HfZrO4 [Pc], Al on Zr's site next to Al on Zr's site, an ordered alloy / PBE0 (remark: the host may rearrange around Al_Zr–Al_Zr(0)) / binding energy (positive if they attract) (Al_Zr(0) + Al_Zr(0) → Al_Zr–Al_Zr(0)): 1.40 eV
monoclinic HfO2 [P21/c], In on Hf's site next to Ta on Hf's site / HSE / binding energy (positive if they attract) (In_Hf(0) + Ta_Hf(+1) → In_Hf–Ta_Hf(+1)): 0.08 eV / binding energy (positive if they attract) (In_Hf(-1) + Ta_Hf(+1) → In_Hf–Ta_Hf(0)): 0.31 eV / binding energy (positive if they attract) (In_Hf(-1) + Ta_Hf(0) → In_Hf–Ta_Hf(-1)): 0.09 eV / binding energy (positive if they attract) (In_Hf(-1) + Ta_Hf(-1) → In_Hf–Ta_Hf(-2)): -0.12 eV
zinc oxide (ZnO), vacancy on the O sublattice next to H at an interstitial site / PBE0 / binding energy (positive if they attract) (v_O(+2) + H_i(+1) → v_O–H_i(+3)): -0.66 eV
HfSiO4 [I41/amd], Al on Si's site next to N on O's site / HSE / binding energy (positive if they attract) (Al_Si(-1) + N_O(+4) → Al_Si–N_O(+3)): 4.05 eV / binding energy (positive if they attract) (Al_Si(-1) + N_O(0) → Al_Si–N_O(-1)): -0.26 eV / binding energy (positive if they attract) (Al_Si(-1) + N_O(-1) → Al_Si–N_O(-2)): -1.03 eV
anatase (titanium dioxide), Mg substitutional on Ti next to a Nb substitutional on Ti / HSE (remark: the host may rearrange around Mg_Ti–Nb_Ti(+1)) / binding energy (positive if they attract) (Mg_Ti(0) + Nb_Ti(+1) → Mg_Ti–Nb_Ti(+1)): 0.04 eV
4H-silicon carbide, Ge substitutional on Si next to a Si-on-C antisite / r²SCAN (remark: Ge_Si–Si_C(+1) can rearrange into a lower defect) / binding energy (positive if they attract) (Ge_Si(0) + Si_C(+1) → Ge_Si–Si_C(+1)): 0.12 eV
β-Ga2O3 [C2/m], C on O's site next to Si on Ga's site / HSE / binding energy (positive if they attract) (C_O(0) + Si_Ga(+1) → C_O–Si_Ga(+1)): -0.15 eV / binding energy (positive if they attract) (C_O(-1) + Si_Ga(+1) → C_O–Si_Ga(0)): 0.53 eV / binding energy (positive if they attract) (C_O(-2) + Si_Ga(+1) → C_O–Si_Ga(-1)): 0.90 eV
InGaZnO4 [P2/m], Li on Zn's site next to a vacancy of Ga, an ordered alloy / r²SCAN (remark: Li_Zn–v_Ga(0) can rearrange into a lower defect; Li_Zn–v_Ga can rearrange into a lower defect; the host may rearrange around v_Ga(0); v_Ga can rearrange into a lower defect) / binding energy (positive if they attract) (Li_Zn(0) + v_Ga(0) → Li_Zn–v_Ga(0)): 1.12 eV
m-zirconium dioxide, Al substitutional on Zr next to a Ga substitutional on Zr / PBE0 / binding energy (positive if they attract) (Al_Zr(0) + Ga_Zr(0) → Al_Zr–Ga_Zr(0)): 1.72 eV / binding energy (positive if they attract) (Al_Zr(-1) + Ga_Zr(-1) → Al_Zr–Ga_Zr(-2)): 0.11 eV
hexagonal lanthana, F substitutional on O next to a Zr substitutional on La / HSE / binding energy (positive if they attract) (F_O(+1) + Zr_La(+1) → F_O–Zr_La(+2)): 0.05 eV / binding energy (positive if they attract) (F_O(+1) + Zr_La(-1) → F_O–Zr_La(0)): 0.34 eV
theta-aluminum oxide, Mg substitutional on Al next to a vacancy on the Al sublattice / HSE (remark: Mg_Al–v_Al can rearrange into a lower defect) / binding energy (positive if they attract) (Mg_Al(-1) + v_Al(0) → Mg_Al–v_Al(-1)): -0.03 eV / binding energy (positive if they attract) (Mg_Al(-1) + v_Al(-1) → Mg_Al–v_Al(-2)): -0.26 eV
gallium nitride (GaN), Al substitutional on Ga next to a Sn substitutional on Ga / HSE / binding energy (positive if they attract) (Fermi level at the valence band's top): 0.02 eV / binding energy (positive if they attract) (Fermi level at mid-gap): 0.02 eV / binding energy (positive if they attract) (Fermi level at the conduction band's bottom): 0.02 eV / binding energy (positive if they attract) (between neutral defects): 0.02 eV
quartz (silica) [P3₂21, No. 154], N substitutional on O next to Cu at an interstitial site / HSE / binding energy (positive if they attract) (N_O(0) + Cu_i(+2) → N_O–Cu_i(+2)): 0.80 eV / binding energy (positive if they attract) (N_O(0) + Cu_i(+1) → N_O–Cu_i(+1)): 1.48 eV / binding energy (positive if they attract) (N_O(-1) + Cu_i(+1) → N_O–Cu_i(0)): 2.32 eV
rutile tin dioxide, N substitutional on O next to a Sb substitutional on Sn / HSE / binding energy (positive if they attract) (Fermi level at mid-gap): 0.09 eV / binding energy (positive if they attract) (Fermi level at the conduction band's bottom): 0.82 eV / binding energy (positive if they attract) (between neutral defects): 1.18 eV
silicon (Si), B on a lattice site next to P on a lattice site / r²SCAN / binding energy (positive if they attract) (B_Si(-1) + P_Si(+1) → B_Si–P_Si(0)): 0.30 eV
α-quartz GeO2 [P3121], Hf on Ge's site next to interstitial H / PBE0 (remark: the host may rearrange around Hf_Ge–H_i(-1); the host may rearrange around H_i(-1)) / binding energy (positive if they attract) (Hf_Ge(0) + H_i(-1) → Hf_Ge–H_i(-1)): 0.60 eV
zinc-blende SiGe, C substitutional on Si next to F at an interstitial site, ordered alloy structure / HSE (remark: C_Si–F_i(+1) can rearrange into a lower defect; C_Si(0) can rearrange into a lower defect; F_i(+1) can rearrange into a lower defect; F_i can rearrange into a lower defect) / binding energy (positive if they attract) (Fermi level at the valence band's top): 0.34 eV
aluminum nitride (AlN), C substitutional on N next to a C substitutional on N / HSE / binding energy (positive if they attract) (C_N(+1) + C_N(+1) → C_N–C_N(+2)): 2.09 eV / binding energy (positive if they attract) (C_N(0) + C_N(0) → C_N–C_N(0)): 0.60 eV / binding energy (positive if they attract) (C_N(-1) + C_N(0) → C_N–C_N(-1)): 0.50 eV / binding energy (positive if they attract) (C_N(-1) + C_N(-1) → C_N–C_N(-2)): -0.57 eV